Calculated properties

crystal; space group; functional; computed bandgap difference (lowest direct − fundamental, DD-RSH-CAM) [eV]
YAlO3; Pnma, no. 62; DD-RSH-CAM with spin-orbit coupling; 0.00